Rh₂Si (001) (space group #62), outer planes as cut: Si/Rh/Rh/Si at depths of 0.0/0.3/1.3/1.6 Å, axes: 5.5 × 3.9 × 7.4 Å / r²SCAN+rVV10//rev-vdW-DF2 (remark: not checked against measurements) / E_surf (at mid-range chemical potentials): 2.59 J/m²
isolated slab with 8 metal-atom layers built from bulk ferroelectric Pca21 HfO₂ in the (101) orientation, polar axis c, with 1 × (OH⁻ added on the positive face and H⁺ added on the negative face) per 36 Å² cell / PBEsol on r²SCAN+rVV10 geometries (remark: not checked against measurements) / E_surf (mean of both faces, relative to the crystal and free H2O at 0 K): 1.25 J/m² / formation energy relative to monoclinic P21/c bulk and gas-phase H₂O at 0 K: 414.6 meV per cation / bulk energy of the parent phase with respect to monoclinic P21/c bulk: 60.0 meV per cation / adsorption energy ΔE_ads of H₂O on the bare slab, normalized per pair of surface charges added (negative if stabilizing): -3.276 eV
freestanding (011)-oriented monoclinic ZrO₂ (P21/c) thin film with a thickness of 8 cation layers, at -3% biaxial strain, bare / one-shot HSE06 on r²SCAN+rVV10 orbitals and geometries (remark: not checked against measurements) / E_surf (mean of both faces, relative to the equally strained crystal): 1.45 J/m² / excess energy over the strain-free bulk monoclinic polymorph (P21/c): 472.9 meV per cation / total energy of the uncleaved crystal at matching strain relative to that of undeformed monoclinic bulk (space group P21/c): 69.5 meV per cation
dinickel silicide (101) (space group #62), outer planes as cut: Ni/Si/Si/Ni at depths of 0.0/0.3/1.1/1.3 Å, axes: 5.0 × 3.7 × 7.0 Å / rev-vdW-DF2 (remark: not checked against measurements) / E_surf (at mid-range chemical potentials): 2.26 J/m² / E_surf (Si-poor limit): 2.37 J/m² / E_surf (Si-rich limit): 2.16 J/m²